Simulation summary

clean distorted cubic-phase TaN(100), reaction Ru(chd)(CO)3 → C9H7O3Ru* + H* (by C-H scission, on the surface's metal atoms; Ru(chd)(CO)3 = tricarbonyl(1,3-cyclohexadiene)ruthenium), lateral cell area: 1.54 nm² by RPBE//r²SCAN+rVV10 (remark: not checked against measurements; a structure isn't fully relaxed; its electronic state is in doubt; other bonds change too; the ideal slab's distortion is peculiar to this cell) -> reaction energy with the products still adsorbed, referenced to the separated reactants 0.01 eV
a-SiO₂ with a surface OH coverage of 4.1 per nm², reaction O-H* + Ni(dmap)2 → O-Ni(dmap)* + Hdmap (Ni(dmap)2 = bis(1-dimethylamino-2-propoxo)nickel), 10 Pa gas pressure, 1.45 nm² cell by transition-state theory on ωB97M-V//r²SCAN+rVV10 (remark: r2SCAN+rVV10 missed its lab check on sticking probabilities; a spin crossing wasn't calculated; a structure isn't fully relaxed; an unconfirmed saddle; its electronic state is in doubt; one patch of a glass that a learned potential made; the path was followed in a higher electronic state; the slab has a lower form; with estimated vibrations) -> Arrhenius parameter Ea for the rate constant from the adsorbed state at 250 °C 0.37 eV, log10 of the surface reaction rate constant relative to the adsorbed state, k in s⁻¹, T = 250 °C 6.2, lg(k_rev/s⁻¹), T = 250 °C 4.8, log10 of the reactive sticking coefficient at 250 °C 0.0
amorphous MoO₃ slab with a surface OH density of 4.1 per nm², modeling the native oxide on molybdenum, MoCl5 adsorbed on a full inhibitor layer of bis(dimethylamino)dimethylsilane (bound by SiMe2(NMe2)2 + H* → SiC4H12N* + C2H7N; 2.0 per nm²), lateral cell area: 1.46 nm² by optB88-vdW//r²SCAN+rVV10 (remark: not checked against measurements; a structure isn't fully relaxed; one patch of a glass that a learned potential made) -> molecular E_ads, negative for exothermic adsorption -0.92 eV
clean (0001) facet of Ru, reaction [C5H7O2]* + Ru(tmm)(CO)3 → [C5H7O2]Ru(tmm)(CO)2* + CO (Ru(tmm)(CO)3 = tricarbonyl(trimethylenemethane)ruthenium) at a full inhibitor layer of acetylacetone (enol) (bound by Hacac → C5H7O2* + ½ H2; 2.5 per nm²), less one molecule per cell,, 10 Pa gas pressure, 1.57 nm² cell by transition-state theory on optB88-vdW//r²SCAN+rVV10 (remark: not checked against measurements; a higher saddle may lie on the way; from a constrained structure, not a true saddle; the top may be a constrained point on the way into the layer; with estimated vibrations) -> log10 of the surface reaction rate constant relative to the adsorbed state, k in s⁻¹, T = 250 °C 5.9
bare amorphous HfO2, reaction MoO2Cl2 → MoO2Cl* + Cl* at a full inhibitor layer of aniline (bound by aniline → C6H6N* + H*; 1.7 per nm²), less one molecule per cell,, 1.19 nm² cell, gas at 10 Pa by transition-state theory on HSE06-D3(BJ)//r²SCAN+rVV10 (remark: not checked against measurements; an upper limit; one patch of a glass that a learned potential made; the reference layer relaxed to a lower form; with estimated vibrations) -> log10 of the net turnover frequency in s⁻¹ at 250 °C, neglecting competing reactions 4.2, log10 of the net turnover frequency in s⁻¹ at 400 °C, neglecting competing reactions 4.2, log10 of the net turnover frequency in s⁻¹ at 550 °C, neglecting competing reactions 4.0
bare Cu(100), bis(ethylcyclopentadienyl)ruthenium adsorbed, 1.01 nm² cell, gas at 10 Pa by transition-state theory on optB88-vdW//r²SCAN+rVV10 (remark: not checked against measurements; crowded by its periodic images) -> lg θeq for molecular adsorption at 250 °C, with no reactions considered -3.6
clean (110) facet of Mo, MoCl5 adsorbed on a full inhibitor layer of butyltrihydroxysilane (bound by Si(nBu)(OH)3 → SiC4H11O3* + ½ H2; 5.2 per nm²), less one molecule per cell,, lateral cell area: 1.54 nm² by rev-vdW-DF2//r²SCAN+rVV10 (remark: not checked against measurements; includes a rearrangement of the surface; the adsorbed precursor is ionized, so this holds only at about one per cell; the reference layer relaxed to a lower form) -> molecular E_ads, negative for exothermic adsorption -1.48 eV
bare W(110), reaction Hf(NEtMe)4 → Hf(NEtMe)3* + NEtMe* (Hf(NEtMe)4 = tetrakis(ethylmethylamido)hafnium) at a full inhibitor layer of aniline (bound by aniline → C6H6N* + ½ H2; 2.7 per nm²), 1.48 nm² cell, gas at 10 Pa by transition-state theory on r²SCAN+rVV10 (remark: not checked against measurements; from a constrained structure, not a true saddle; the inhibitors move aside, over an unknown barrier; with estimated vibrations) -> log10(A / s⁻¹) for the reaction from the adsorbed state at 250 °C 9.6, log10 of the surface reaction rate constant relative to the adsorbed state, k in s⁻¹, T = 250 °C -24.7
clean (111) facet of Pt, H2 adsorbed on a full inhibitor layer of 3-hexyne (bound by hexyne → C6H9* + ½ H2; 3.0 per nm²), lateral cell area: 1.67 nm² by transition-state theory on r²SCAN+rVV10 (remark: this method missed its lab check on layers' densities and losses) -> base-10 logarithm of the Arrhenius A factor for non-dissociative desorption in s⁻¹ at 250 °C 12.2, log10[k_des,mol (s⁻¹)] at 150 °C 12.4, log10[k_des,mol (s⁻¹)] at 250 °C 12.4, log10[k_des,mol (s⁻¹)] at 350 °C 12.3, log10[k_des,mol (s⁻¹)] at 450 °C 12.3
w-CoO(0001) with a bridging OH density of 5.7 × 10¹⁴ cm⁻² (Co native oxide model), reaction [C4H9O3P]H* + HfCl4 → [C4H9O3P]HfCl3* + HCl at a full inhibitor layer of butylphosphonic acid (bound by BuPO3H2 → PC4H10O3* + H*; 2.8 per nm²), 10 Pa gas pressure, 1.40 nm² cell by transition-state theory on rev-vdW-DF2//r²SCAN+rVV10 (remark: not checked against measurements; a chelated product may be lower; from a constrained structure, not a true saddle; the rate leaves out the wait in a deeper state, so may be far too fast; the top is only an upper limit; the top may be a constrained point on the way into the layer; this method nearly closes the oxide's gap; with estimated vibrations) -> log10 of the net turnover frequency in s⁻¹ at 250 °C, neglecting competing reactions 3.4, log10 of the net turnover frequency in s⁻¹ at 350 °C, neglecting competing reactions 2.7
clean (100)-oriented TiN surface, reaction RuCpEt(CO)2 → Ru(C5H5)Et(CO)* + CO* (RuCpEt(CO)2 = dicarbonyl(cyclopentadienyl)(ethyl)ruthenium) at a full inhibitor layer of bis(dimethylamino)dimethylsilane (bound by SiMe2(NMe2)2 → SiC4H12N* + C2H6N*; 1.1 per nm²), lateral cell area: 1.78 nm² by rev-vdW-DF2//r²SCAN+rVV10 (remark: not checked against measurements; from a constrained structure, not a true saddle; its electronic state is in doubt) -> activation energy Ea referenced to the adsorbed state 1.46 eV
β-Si₃N₄(0001) slab carrying 6.0 OH and 6.0 NH surface groups per nm², reaction N-H* + Mo(PhEt)2 → N-Mo(PhEt)(PhEt·H)* (Mo(PhEt)2 = bis(ethylbenzene)molybdenum), lateral cell area: 1.50 nm² by r²SCAN+rVV10 (remark: not checked against measurements; a structure isn't fully relaxed; the path runs on past a lower product; the slab has a lower form) -> reaction energy with the products still adsorbed, referenced to the separated reactants 3.68 eV